Calculated properties

| compound | space group | case | theory | remark | result |
|---|---|---|---|---|---|
| H2O2 on am-InGaZnO4 with a surface OH concentration of 6.9×10¹⁴ cm⁻² | - | coverage 0.86 × 10¹⁴ cm⁻², molecular state | r2SCAN+rVV10 | one small patch, and a learned potential made the glass; the surface is metastable, as it has a lower form | surface deformation energy 0.28 eV; adsorbate strain energy (distortion/interaction analysis) 0.11 eV; E_int between the deformed adsorbate and surface -1.73 eV; nonlocal dispersion contribution to the adsorption energy -0.28 eV; ΔZPVE upon adsorption 0.06 eV; highest harmonic vibrational frequency of the adsorbate 3127 cm⁻¹ |
| RuAl | Pm-3m | N trapped at a vacancy of Al, N next to 1 Al and 4 Ru, one Ru atom moved from its own site to a site of Al | PBEsol on rescaled r2SCAN geometries | not checked against measurements; the lone vacancy reconstructs, with one Ru atom moved from its own site to a site of Al | ZPE-uncorrected E_bind(N_i–vacancy) with attraction taken as positive 0.61 eV; Eb(N–vacancy) for interstitial N (positive = bound, incl. r²SCAN ZPE) 0.61 eV |
| amorphous SiO2 with 4.1 OH per nm² | - | surface Si atom (bonded to 4 O, and to O of the adsorbate; 1.4 Å below the adsorbate-free surface's top heavy atom) beside intact adsorbed Ti(OMe)4, coverage 0.69 per nm² | PBEsol ΔSCF on r2SCAN+rVV10 geometries | its lab check passed, but had no case like this; one small patch, and a learned potential made the glass; the surface is metastable, as it has a lower form | Si 2p3/2 core-electron binding energy (CEBE) from the adsorbate-free substrate's vacuum level on a scale anchored to one measured line 108.76 eV; silicon 2p3/2 core-electron binding energy shift (ΔCEBE) from the same level in the substrate 0.17 eV |
| bare anatase TiO2(101) slab | - | ordered monolayer of the thiol C18H38S (R-SH → RS* + H*, R = octadecyl, H* on a surface anion), molecular coverage 5.17 nm⁻², 2 per periodic cell | rev-vdW-DF2 | this kind of calculation missed its lab check; such changes were mostly too negative; not every molecule is bonded to the surface; protons moved, so the layer isn't quite the equation's product | vacuum level shift ΔE_vac on coating, excluding band bending -1.41 eV |